r2SCAN meta-GGA run on Al16Mg5O3 (space group #139) finished: crystal density = 2.77 g/cm³, formation energy ΔE_cp relative to the most competing phases = 79 meV per atom, crystal binding energy relative to isolated atoms = 3.77 eV atom⁻¹, DOS at the Fermi level = 0.31 per eV per atom
a learned potential, on a structure that the potential relaxed and DFT didn't run on Sn6InS8 (space group #225) finished: volume of the MLFF-optimized structure without DFT optimization = 23.95 Å³/atom, formation energy from a machine-learning potential on its own relaxed structure without DFT relaxation = -0.493 eV atom⁻¹, MLIP energy above competing phases (MLIP-relaxed structure, no DFT relaxation) = 83 meV per atom
r2SCAN meta-GGA run on Ti3Mg4O10 (space group #2) finished: theoretical band gap = 3.5 eV
r2SCAN meta-GGA run on PtPd2Cu3O6 (space group #53) finished: B_0 = 177 GPa
r2SCAN meta-GGA run on PdCa3 (010) surface (space group #62) finished: vacuum work function = 2.7 eV
r2SCAN meta-GGA run on Zr2B3 (space group #63) finished: B_0 = 208 GPa
r2SCAN meta-GGA run on Ti2ReC3 (space group P63/mmc) finished: crystal density = 8.81 g/cm³, formation energy ΔE_cp relative to the most competing phases = 97 meV per atom, crystal binding energy relative to isolated atoms = 7.20 eV atom⁻¹, DOS at the Fermi level = 0.36 per eV per atom
r2SCAN+rVV10, harmonic run on ordered Mg0.25Cd0.75Te (space group #215) finished: one-dimensional root-mean-square displacement of tellurium at 298 K from dispersion-corrected r2SCAN = 0.132 angstrom
r2SCAN meta-GGA run on NbTiB4 (space group #71) finished: enthalpy of formation = -1.0 eV atom⁻¹
r2SCAN+DMFT at 600 K with no U on the anions, paramagnetic, from the conductivity under 0.5 eV run on Ti4Mg3N7 (space group #146), double counting: following, bands: r2scan, kelvin: 600, wavelength: 5000 finished: effective plasma frequency ω_p from the DMFT optical spectral weight below 0.5 eV = 2.96 eV
r2SCAN meta-GGA run on InCdSbTe (space group #160) finished: B_0 = 42 GPa
r2SCAN meta-GGA run on Re2C (space group P63/mmc), (10-12) surface finished: specific surface energy = 4.0 J m-2